Relaxed structures from a DFT study of these cases:
- the reaction Hf(C2H5)2* + F* + C2H6(g) → Hf(C2H5)3* + HF(g) at a top Hf atom (originally bonded to 6 F) on amorphous HfOF2
- the reaction Hf(C2H5)3* + F* → Hf vacancy + HfF(C2H5)3(g) at a top Hf atom (originally bonded to 6 F) on amorphous HfOF2
- the reaction Hf* + 4 F* → Hf vacancy + HfF4(g) at a top Hf atom (originally bonded to 6 F) on amorphous HfOF2
- the reaction Hf* + 4 F* + 3 C2H6(g) → Hf vacancy + HfF(C2H5)3(g) + 3 HF(g) at a top Hf atom (originally bonded to 6 F) on amorphous HfOF2
- the reaction Hf(C2H5)2* + F* + Zn(C2H5)2(g) → Hf(C2H5)3* + ZnF(C2H5)(g) at a top Hf atom (originally bonded to 6 F) on amorphous HfOF2
- the reaction Hf* + 4 F* + 3 Zn(C2H5)2(g) → Hf vacancy + HfF(C2H5)3(g) + 3 ZnF(C2H5)(g) at a top Hf atom (originally bonded to 6 F) on amorphous HfOF2
- a top Hf atom (originally bonded to 6 F) carrying 2 C2H5 (the surface has 2 F fewer) on amorphous HfOF2
- a top Hf atom (originally bonded to 6 F) carrying 3 C2H5 (the surface has 3 F fewer) on amorphous HfOF2

They can include metastable forms and reference structures, such as a clean host or a free molecule. Learned potentials proposed many of the starting structures, and made any amorphous part.

A slab (C6F49H15Hf26O26), relaxed in r2SCAN+rVV10 with the first 36 atoms held:
122
Lattice="11.8 0 0 0 11.8 0 0 0 32.5" pbc="T T F"
F 8.302 3.018 6
F 3.425 2.494 6.614
F 1.346 1.052 7.099
F 0.21 4.776 7.08
F 6.943 0.965 7.198
F 10.165 1.207 7.404
F 5.303 10.45 7.397
O 11.278 10.572 7.471
O 2.032 9.123 7.688
Hf 8.49 2.426 7.787
F 11.496 7.227 7.981
Hf 2.991 1.745 8.289
F 5.58 5.36 8.307
F 3.144 11.524 8.331
F 10.253 3.521 8.374
Hf 11.736 0.439 8.486
Hf 0.27 9.194 8.462
Hf 3.799 9.376 8.499
O 4.122 7.472 8.623
O 7.626 3.801 8.783
Hf 11.379 5.32 8.775
F 4.939 1.356 8.904
F 7.758 10.149 8.856
Hf 6.371 11.631 8.862
F 3.465 3.66 9.016
F 1.748 5.72 8.99
F 9.46 5.774 9.131
O 8.056 1.02 9.328
O 1.35 1.747 9.431
Hf 3.831 5.732 9.371
F 10.28 8.85 9.618
Hf 7.201 5.455 9.745
O 7.505 7.398 9.68
O 0.691 10.729 9.743
O 5.174 10.18 9.813
O 10.751 1.074 10.111
F 0.111 4.14 10.296
F 2.735 9.263 10.293
Hf 8.422 8.904 10.458
F 11.488 6.669 10.581
O 5.388 5.482 10.725
F 6.292 0.164 10.896
F 9.149 10.903 10.981
Hf 8.919 1.14 11.134
F 3.43 11.637 11.095
Hf 0.328 2.272 11.214
F 3.128 6.338 11.178
F 9.833 2.918 11.339
F 7.259 2.481 11.458
F 8.006 5.131 11.566
Hf 1.58 10.552 11.617
O 2.147 2.988 11.701
F 4.788 8.196 11.706
O 7.028 9.569 11.754
Hf 5.072 10.385 11.865
F 4.697 2.533 12.143
O 0.459 9.02 12.131
O 9.206 8.171 12.173
O 0.826 0.509 12.252
Hf 11.163 7.367 12.484
Hf 4.87 6.261 12.558
F 10.228 0.768 12.83
F 7.811 0.649 12.859
O 3.193 10.074 12.906
F 5.305 0.284 13.119
O 11.683 2.945 13.105
O 10.078 5.621 13.123
O 6.717 6.823 13.14
F 6.119 4.371 13.165
Hf 6.394 2.124 13.329
Hf 3.074 3.072 13.331
O 0.745 6.112 13.335
O 3.546 5.002 13.433
Hf 7.503 8.677 13.508
F 8.14 3.216 13.731
Hf 8.099 5.349 13.801
O 5.65 9.505 13.855
O 4.008 7.295 14.145
Hf 11.777 1.062 14.167
Hf 11.387 4.569 14.284
F 2.044 1.596 14.354
F 10.98 8.2 14.429
F 8.487 10.117 14.501
F 4.755 2.51 14.555
F 8.584 7.244 14.638
Hf 3.748 9.23 14.58
F 1.728 4.078 14.682
Hf 2.319 6.249 14.735
O 0.651 11.058 14.781
H 6.902 0.064 14.948
O 1.888 8.305 15.097
H 8.138 1.415 15.188
F 10.145 0.483 15.304
C 7.108 1.069 15.343
F 9.63 4.581 15.28
F 7.115 5.14 15.433
F 11.538 2.64 15.495
Hf 0.285 9.415 15.669
F 0.381 5.796 15.773
H 6.522 8.276 15.873
F 3.862 10.277 16.183
F 3.035 5.766 16.428
F 10.149 9.915 16.416
Hf 8.602 11.318 16.459
H 5.457 1.051 16.728
C 6.497 1.372 16.697
H 6.554 2.438 16.921
H 7.864 7.863 16.929
C 6.93 8.424 16.887
C 7.108 9.901 17.219
H 6.129 10.402 17.178
H 10.214 2.272 17.415
H 6.213 7.92 17.542
F 0.808 9.527 17.484
H 6.982 0.878 17.573
H 8.644 2.494 18.17
C 9.399 0.433 18.289
C 9.593 1.959 18.255
H 7.4 9.981 18.285
H 10.376 11.749 18.444
H 8.805 0.153 19.169
H 10.078 2.325 19.164

A slab (C6F49H15Hf26O26), relaxed in r2SCAN+rVV10 with the first 36 atoms held:
122
Lattice="11.8 0 0 0 11.8 0 0 0 32.5" pbc="T T F"
F 8.302 3.018 6
F 3.425 2.494 6.614
F 1.346 1.052 7.099
F 0.21 4.776 7.08
F 6.943 0.965 7.198
F 10.165 1.207 7.404
F 5.303 10.45 7.397
O 11.278 10.572 7.471
O 2.032 9.123 7.688
Hf 8.49 2.426 7.787
F 11.496 7.227 7.981
Hf 2.991 1.745 8.289
F 5.58 5.36 8.307
F 3.144 11.524 8.331
F 10.253 3.521 8.374
Hf 11.736 0.439 8.486
Hf 0.27 9.194 8.462
Hf 3.799 9.376 8.499
O 4.122 7.472 8.623
O 7.626 3.801 8.783
Hf 11.379 5.32 8.775
F 4.939 1.356 8.904
F 7.758 10.149 8.856
Hf 6.371 11.631 8.862
F 3.465 3.66 9.016
F 1.748 5.72 8.99
F 9.46 5.774 9.131
O 8.056 1.02 9.328
O 1.35 1.747 9.431
Hf 3.831 5.732 9.371
F 10.28 8.85 9.618
Hf 7.201 5.455 9.745
O 7.505 7.398 9.68
O 0.691 10.729 9.743
O 5.174 10.18 9.813
O 10.751 1.074 10.111
F 0.111 4.141 10.296
F 2.735 9.263 10.292
Hf 8.422 8.904 10.458
F 11.487 6.669 10.581
O 5.388 5.482 10.725
F 6.288 0.166 10.894
F 9.151 10.902 10.981
Hf 8.92 1.139 11.134
F 3.427 11.638 11.094
Hf 0.329 2.272 11.214
F 3.128 6.337 11.178
F 9.834 2.917 11.34
F 7.262 2.482 11.46
F 8.006 5.132 11.566
Hf 1.579 10.552 11.618
O 2.148 2.986 11.702
F 4.789 8.195 11.704
O 7.028 9.571 11.753
Hf 5.071 10.386 11.865
F 4.7 2.535 12.143
O 0.459 9.019 12.13
O 9.206 8.172 12.175
O 0.822 0.51 12.252
Hf 11.163 7.367 12.484
Hf 4.872 6.261 12.557
F 10.222 0.768 12.839
F 7.806 0.642 12.854
O 3.191 10.074 12.906
F 5.301 0.286 13.117
O 11.684 2.945 13.104
O 10.077 5.621 13.123
O 6.718 6.825 13.14
F 6.121 4.373 13.165
Hf 6.396 2.122 13.329
Hf 3.077 3.073 13.331
O 0.746 6.111 13.334
O 3.547 5.002 13.432
Hf 7.504 8.678 13.507
F 8.14 3.215 13.735
Hf 8.099 5.35 13.801
O 5.648 9.507 13.85
O 4.009 7.295 14.145
Hf 11.779 1.063 14.168
Hf 11.387 4.568 14.285
F 2.045 1.596 14.353
F 10.982 8.199 14.429
F 8.479 10.118 14.511
F 4.758 2.509 14.556
F 8.582 7.246 14.64
Hf 3.748 9.23 14.579
F 1.729 4.078 14.68
Hf 2.32 6.248 14.734
O 0.654 11.056 14.775
H 6.859 0.058 14.975
H 8.151 1.365 15.136
O 1.889 8.304 15.098
F 10.158 0.484 15.321
C 7.116 1.064 15.338
F 9.63 4.583 15.28
F 7.115 5.14 15.434
F 11.54 2.645 15.493
Hf 0.286 9.416 15.667
F 0.382 5.794 15.773
H 6.509 8.308 15.856
F 3.87 10.273 16.184
F 3.036 5.764 16.426
F 10.15 9.908 16.41
Hf 8.606 11.314 16.464
C 6.567 1.423 16.704
H 5.512 1.16 16.773
H 6.688 2.488 16.908
H 7.828 7.855 16.924
C 6.906 8.434 16.877
C 7.11 9.903 17.23
H 6.138 10.421 17.206
H 6.171 7.936 17.516
F 0.809 9.534 17.482
H 7.048 0.916 17.575
H 10.513 2.094 17.552
H 8.871 2.492 18.022
C 9.4 0.376 18.325
C 9.736 1.876 18.284
H 7.412 9.958 18.295
H 10.31 11.605 18.561
H 8.716 0.172 19.16
H 10.094 2.237 19.252

A slab (C6F49H15Hf26O26), relaxed in r2SCAN+rVV10 with the first 36 atoms held:
122
Lattice="11.8 0 0 0 11.8 0 0 0 32.5" pbc="T T F"
F 8.302 3.018 6
F 3.425 2.494 6.614
F 1.346 1.052 7.099
F 0.21 4.776 7.08
F 6.943 0.965 7.198
F 10.165 1.207 7.404
F 5.303 10.45 7.397
O 11.278 10.572 7.471
O 2.032 9.123 7.688
Hf 8.49 2.426 7.787
F 11.496 7.227 7.981
Hf 2.991 1.745 8.289
F 5.58 5.36 8.307
F 3.144 11.524 8.331
F 10.253 3.521 8.374
Hf 11.736 0.439 8.486
Hf 0.27 9.194 8.462
Hf 3.799 9.376 8.499
O 4.122 7.472 8.623
O 7.626 3.801 8.783
Hf 11.379 5.32 8.775
F 4.939 1.356 8.904
F 7.758 10.149 8.856
Hf 6.371 11.631 8.862
F 3.465 3.66 9.016
F 1.748 5.72 8.99
F 9.46 5.774 9.131
O 8.056 1.02 9.328
O 1.35 1.747 9.431
Hf 3.831 5.732 9.371
F 10.28 8.85 9.618
Hf 7.201 5.455 9.745
O 7.505 7.398 9.68
O 0.691 10.729 9.743
O 5.174 10.18 9.813
O 10.751 1.074 10.111
F 0.111 4.14 10.295
F 2.735 9.262 10.293
Hf 8.422 8.904 10.459
F 11.487 6.668 10.582
O 5.388 5.482 10.725
F 6.29 0.165 10.895
F 9.149 10.903 10.98
Hf 8.919 1.141 11.134
F 3.429 11.637 11.094
Hf 0.329 2.271 11.214
F 3.127 6.337 11.178
F 9.833 2.919 11.338
F 7.26 2.482 11.459
F 8.006 5.131 11.567
Hf 1.58 10.551 11.617
O 2.147 2.988 11.702
F 4.788 8.195 11.706
O 7.028 9.569 11.755
Hf 5.071 10.385 11.865
F 4.697 2.533 12.143
O 0.459 9.019 12.131
O 9.206 8.172 12.175
O 0.827 0.509 12.252
Hf 11.162 7.367 12.485
Hf 4.87 6.26 12.558
F 10.229 0.77 12.826
F 7.81 0.646 12.856
O 3.193 10.074 12.907
F 5.302 0.284 13.117
O 11.684 2.945 13.105
O 10.077 5.621 13.125
O 6.716 6.824 13.14
F 6.119 4.371 13.164
Hf 6.393 2.122 13.327
Hf 3.075 3.072 13.331
O 0.744 6.111 13.336
O 3.545 5.002 13.433
Hf 7.503 8.677 13.509
F 8.138 3.215 13.733
Hf 8.098 5.349 13.802
O 5.65 9.503 13.855
O 4.007 7.294 14.146
Hf 11.779 1.062 14.167
Hf 11.385 4.568 14.285
F 2.046 1.596 14.355
F 10.979 8.2 14.429
F 8.479 10.117 14.511
F 4.757 2.509 14.555
F 8.58 7.244 14.641
Hf 3.748 9.229 14.58
F 1.727 4.077 14.683
Hf 2.318 6.248 14.736
O 0.654 11.058 14.782
H 6.882 0.056 14.954
O 1.887 8.304 15.098
H 8.142 1.39 15.154
F 10.145 0.477 15.292
C 7.111 1.061 15.337
F 9.628 4.58 15.281
F 7.113 5.139 15.433
F 11.533 2.636 15.496
Hf 0.284 9.415 15.669
F 0.379 5.792 15.776
H 6.535 8.296 15.893
F 3.869 10.272 16.185
F 3.033 5.766 16.429
F 10.148 9.913 16.417
Hf 8.606 11.326 16.462
C 6.538 1.383 16.7
H 5.489 1.094 16.755
H 6.638 2.445 16.927
H 7.876 7.878 16.947
C 6.942 8.438 16.908
C 7.119 9.914 17.245
H 6.138 10.413 17.21
H 9.833 2.409 17.286
F 0.811 9.525 17.483
H 7.023 0.869 17.568
H 6.225 7.931 17.56
C 9.476 0.461 18.25
C 9.514 2 18.248
H 10.507 0.074 18.256
H 7.418 9.993 18.309
H 8.536 2.427 18.474
H 10.21 2.389 18.995
H 9.037 0.097 19.188

A slab (C6F49H15Hf26O26), relaxed in r2SCAN+rVV10 with the first 36 atoms held:
122
Lattice="11.8 0 0 0 11.8 0 0 0 32.5" pbc="T T F"
F 8.302 3.018 6
F 3.425 2.494 6.614
F 1.346 1.052 7.099
F 0.21 4.776 7.08
F 6.943 0.965 7.198
F 10.165 1.207 7.404
F 5.303 10.45 7.397
O 11.278 10.572 7.471
O 2.032 9.123 7.688
Hf 8.49 2.426 7.787
F 11.496 7.227 7.981
Hf 2.991 1.745 8.289
F 5.58 5.36 8.307
F 3.144 11.524 8.331
F 10.253 3.521 8.374
Hf 11.736 0.439 8.486
Hf 0.27 9.194 8.462
Hf 3.799 9.376 8.499
O 4.122 7.472 8.623
O 7.626 3.801 8.783
Hf 11.379 5.32 8.775
F 4.939 1.356 8.904
F 7.758 10.149 8.856
Hf 6.371 11.631 8.862
F 3.465 3.66 9.016
F 1.748 5.72 8.99
F 9.46 5.774 9.131
O 8.056 1.02 9.328
O 1.35 1.747 9.431
Hf 3.831 5.732 9.371
F 10.28 8.85 9.618
Hf 7.201 5.455 9.745
O 7.505 7.398 9.68
O 0.691 10.729 9.743
O 5.174 10.18 9.813
O 10.751 1.074 10.111
F 0.112 4.139 10.295
F 2.735 9.264 10.292
Hf 8.422 8.904 10.458
F 11.488 6.669 10.579
O 5.388 5.481 10.724
F 6.291 0.165 10.895
F 9.148 10.903 10.981
Hf 8.918 1.142 11.134
F 3.429 11.638 11.096
Hf 0.328 2.27 11.215
F 3.129 6.338 11.179
F 9.832 2.919 11.336
F 7.261 2.482 11.461
F 8.005 5.133 11.567
Hf 1.579 10.552 11.618
O 2.148 2.982 11.703
F 4.789 8.196 11.709
O 7.027 9.57 11.753
Hf 5.071 10.387 11.864
F 4.698 2.534 12.148
O 0.459 9.021 12.132
O 9.205 8.173 12.175
O 0.826 0.509 12.256
Hf 11.164 7.366 12.482
Hf 4.871 6.258 12.558
F 10.229 0.771 12.824
F 7.81 0.647 12.86
O 3.194 10.073 12.904
F 5.306 0.284 13.12
O 11.683 2.946 13.104
O 10.074 5.625 13.124
O 6.718 6.828 13.137
F 6.117 4.377 13.166
Hf 6.397 2.126 13.334
Hf 3.073 3.069 13.333
O 0.744 6.108 13.33
O 3.543 4.999 13.43
Hf 7.503 8.678 13.505
F 8.142 3.223 13.731
Hf 8.098 5.354 13.804
O 5.653 9.506 13.86
O 4.013 7.289 14.147
Hf 11.772 1.064 14.172
Hf 11.382 4.569 14.285
F 2.038 1.598 14.362
F 10.978 8.196 14.426
F 8.487 10.117 14.512
F 4.755 2.507 14.558
F 8.574 7.252 14.649
Hf 3.75 9.226 14.576
F 1.724 4.077 14.683
Hf 2.319 6.244 14.731
O 0.646 11.059 14.784
H 6.855 0.076 14.988
H 8.159 1.369 15.146
O 1.887 8.299 15.08
F 10.132 0.483 15.288
C 7.12 1.082 15.345
F 9.624 4.595 15.282
F 7.108 5.144 15.433
F 11.513 2.652 15.491
Hf 0.29 9.407 15.661
F 0.379 5.797 15.77
H 6.521 8.245 15.892
F 3.828 10.275 16.179
F 3.031 5.767 16.427
F 10.154 9.901 16.409
Hf 8.606 11.291 16.451
C 6.579 1.444 16.715
H 5.506 1.262 16.764
C 6.879 8.438 16.916
H 6.777 2.491 16.951
H 7.805 7.874 17.025
H 6.084 10.436 17.04
C 7.05 9.93 17.19
F 0.814 9.48 17.478
H 7.001 0.874 17.574
H 6.129 7.969 17.56
H 10.924 1.737 17.705
H 11.592 0.106 17.766
C 9.479 0.224 18.334
C 10.902 0.797 18.258
H 7.249 10.063 18.271
H 8.835 0.929 18.874
H 9.493 11.119 18.964
H 11.316 0.99 19.25

A slab (C6F49H15Hf26O26), relaxed in r2SCAN+rVV10 with the first 36 atoms held:
122
Lattice="11.8 0 0 0 11.8 0 0 0 32.5" pbc="T T F"
F 8.302 3.018 6
F 3.425 2.494 6.614
F 1.346 1.052 7.099
F 0.21 4.776 7.08
F 6.943 0.965 7.198
F 10.165 1.207 7.404
F 5.303 10.45 7.397
O 11.278 10.572 7.471
O 2.032 9.123 7.688
Hf 8.49 2.426 7.787
F 11.496 7.227 7.981
Hf 2.991 1.745 8.289
F 5.58 5.36 8.307
F 3.144 11.524 8.331
F 10.253 3.521 8.374
Hf 11.736 0.439 8.486
Hf 0.27 9.194 8.462
Hf 3.799 9.376 8.499
O 4.122 7.472 8.623
O 7.626 3.801 8.783
Hf 11.379 5.32 8.775
F 4.939 1.356 8.904
F 7.758 10.149 8.856
Hf 6.371 11.631 8.862
F 3.465 3.66 9.016
F 1.748 5.72 8.99
F 9.46 5.774 9.131
O 8.056 1.02 9.328
O 1.35 1.747 9.431
Hf 3.831 5.732 9.371
F 10.28 8.85 9.618
Hf 7.201 5.455 9.745
O 7.505 7.398 9.68
O 0.691 10.729 9.743
O 5.174 10.18 9.813
O 10.751 1.074 10.111
F 0.112 4.173 10.293
F 2.801 9.28 10.32
Hf 8.426 8.899 10.454
F 11.397 6.56 10.565
O 5.395 5.468 10.719
F 6.252 0.174 10.892
F 9.185 10.882 10.992
Hf 8.96 1.111 11.119
Hf 0.372 2.322 11.154
F 3.157 6.334 11.195
F 3.41 11.58 11.185
F 9.863 2.878 11.437
F 7.297 2.483 11.466
O 2.213 3.087 11.602
F 8.006 5.13 11.569
Hf 1.525 10.459 11.739
F 4.868 8.171 11.753
O 0.53 8.733 11.832
O 7.034 9.553 11.784
Hf 5.02 10.323 11.843
O 0.907 0.62 12.055
F 4.742 2.467 12.069
O 9.213 8.147 12.178
Hf 11.195 7.263 12.469
Hf 4.895 6.2 12.565
F 7.804 0.569 12.791
F 10.197 0.702 13.009
O 3.254 9.937 12.955
F 5.253 0.208 13.117
O 0.02 2.874 13.085
F 6.138 4.361 13.115
O 10.064 5.499 13.14
O 6.72 6.805 13.194
Hf 6.389 2.024 13.252
Hf 3.081 3.019 13.251
O 3.577 4.93 13.436
O 0.73 5.985 13.354
Hf 7.594 8.612 13.487
O 0.58 10.677 13.65
Hf 8.093 5.275 13.832
F 8.026 3.096 13.868
Hf 0.143 0.919 13.995
O 5.727 9.575 14.049
O 3.973 7.247 14.097
F 2.169 1.424 14.263
Hf 11.356 4.427 14.307
F 11.085 8.32 14.293
F 4.813 2.515 14.474
F 1.773 3.921 14.689
Hf 2.311 6.109 14.731
F 8.634 7.19 14.65
Hf 3.732 9.11 14.698
F 8.212 10.04 14.744
F 6.796 0.866 14.972
O 1.882 8.112 15.121
F 9.578 4.502 15.29
Hf 0.523 9.601 15.343
F 11.344 2.447 15.36
F 7.072 5.157 15.448
F 2.419 10.425 15.724
F 0.408 5.578 15.789
Hf 6.239 10.854 15.837
F 11.783 11.667 15.78
H 4.051 0.716 15.91
H 5.753 7.185 15.946
H 9.224 0.037 16.307
H 7.008 8.366 16.319
F 3.099 5.717 16.424
C 6.027 7.98 16.64
C 4.704 0.378 16.727
C 4.958 9.079 16.742
H 5.925 2.21 16.842
F 11.281 9.302 16.91
H 4 8.634 17.067
C 8.712 0.124 17.268
H 8.244 1.11 17.303
H 4.033 11.637 17.403
C 5.261 1.609 17.464
C 7.693 10.789 17.466
H 6.228 7.511 17.606
H 5.164 9.729 17.607
H 8.22 9.834 17.558
H 4.458 2.273 17.799
H 9.489 0.102 18.037
H 5.827 1.316 18.352
H 7.141 10.941 18.406

A slab (C6F49H15Hf26O26), relaxed in r2SCAN+rVV10 with the first 36 atoms held:
122
Lattice="11.8 0 0 0 11.8 0 0 0 32.5" pbc="T T F"
F 8.302 3.018 6
F 3.425 2.494 6.614
F 1.346 1.052 7.099
F 0.21 4.776 7.08
F 6.943 0.965 7.198
F 10.165 1.207 7.404
F 5.303 10.45 7.397
O 11.278 10.572 7.471
O 2.032 9.123 7.688
Hf 8.49 2.426 7.787
F 11.496 7.227 7.981
Hf 2.991 1.745 8.289
F 5.58 5.36 8.307
F 3.144 11.524 8.331
F 10.253 3.521 8.374
Hf 11.736 0.439 8.486
Hf 0.27 9.194 8.462
Hf 3.799 9.376 8.499
O 4.122 7.472 8.623
O 7.626 3.801 8.783
Hf 11.379 5.32 8.775
F 4.939 1.356 8.904
F 7.758 10.149 8.856
Hf 6.371 11.631 8.862
F 3.465 3.66 9.016
F 1.748 5.72 8.99
F 9.46 5.774 9.131
O 8.056 1.02 9.328
O 1.35 1.747 9.431
Hf 3.831 5.732 9.371
F 10.28 8.85 9.618
Hf 7.201 5.455 9.745
O 7.505 7.398 9.68
O 0.691 10.729 9.743
O 5.174 10.18 9.813
O 10.751 1.074 10.111
F 0.13 4.173 10.288
F 2.795 9.267 10.309
Hf 8.425 8.896 10.475
F 11.395 6.552 10.562
O 5.398 5.472 10.719
F 6.256 0.166 10.89
F 9.189 10.882 10.993
Hf 8.958 1.116 11.117
Hf 0.38 2.325 11.152
F 3.166 6.324 11.201
F 3.394 11.559 11.171
F 9.86 2.884 11.424
F 7.307 2.454 11.536
O 2.229 3.062 11.619
F 7.995 5.13 11.572
F 4.874 8.162 11.747
Hf 1.506 10.452 11.718
O 0.527 8.718 11.82
O 7.043 9.555 11.825
Hf 5.018 10.298 11.826
O 0.908 0.62 12.048
F 4.775 2.463 12.118
O 9.229 8.164 12.197
Hf 11.194 7.247 12.465
Hf 4.918 6.191 12.58
F 7.811 0.505 12.786
O 3.231 9.899 12.918
F 10.188 0.727 13.015
F 5.203 0.163 13.088
O 0.016 2.873 13.077
F 6.125 4.441 13.144
O 10.06 5.488 13.129
O 6.738 6.853 13.209
Hf 6.386 1.917 13.319
Hf 3.105 3.012 13.266
O 0.735 5.975 13.35
O 3.576 4.926 13.44
Hf 7.612 8.635 13.546
O 0.518 10.671 13.614
Hf 8.078 5.276 13.845
F 7.952 3.075 13.94
Hf 0.157 0.926 13.982
H 8.964 10.734 13.992
O 3.992 7.23 14.117
O 5.722 9.54 14.077
F 2.175 1.414 14.262
Hf 11.351 4.426 14.298
F 11.126 8.273 14.313
F 4.815 2.459 14.524
F 8.676 7.17 14.636
Hf 3.704 9.107 14.649
F 1.766 3.908 14.683
Hf 2.318 6.095 14.732
C 8.653 10.247 14.928
F 6.746 0.728 14.957
O 1.899 8.12 15.119
H 9.263 9.345 15.088
F 11.319 2.434 15.347
F 9.57 4.486 15.278
Hf 0.549 9.612 15.312
F 7.085 5.218 15.472
F 2.395 10.504 15.588
H 9.144 0.408 15.772
F 0.397 5.578 15.779
F 0.022 11.682 15.77
Hf 6.511 10.518 15.924
C 8.937 11.191 16.102
F 3.061 5.659 16.424
F 4.634 9.693 16.38
H 6.759 7.834 16.45
H 9.741 10.828 16.735
H 9.261 8.123 16.866
F 11.395 9.337 16.943
H 8.123 11.346 16.874
C 7.161 8.702 17.008
H 4.987 0.403 17.174
H 7.005 1.976 17.151
C 5.973 0.102 17.58
C 8.501 8.322 17.62
H 6.419 8.826 17.818
C 6.739 1.351 18.007
H 8.424 7.415 18.225
H 8.889 9.112 18.267
H 7.671 1.093 18.519
H 5.729 11.282 18.454
H 6.166 1.98 18.694
